DFT results

[WC] Zn2Ca2SO3 (Pmm2, no. 25) (remark: doubtful: the cell and its end members may not have kept one structure): formation energy referenced to the Pmmn phases of CaZnO2 and CaZnS2 = 172.5 meV/atom